Computed values

adsorbed Co(CO)₃(NO) on the silicon-terminated (111) surface of CoSi₂ already bearing 3.6 CO per square nanometer, in-plane cell area 1.12 nm²; rev-vdW-DF2; length of the longest Co-C bond within the adsorbed species 1.80 Å; carbon–oxygen bond length in the adsorbate 1.15 Å; cobalt–nitrogen bond length in the adsorbate 1.65 Å; nitrogen–oxygen bond length in the adsorbate 1.16 Å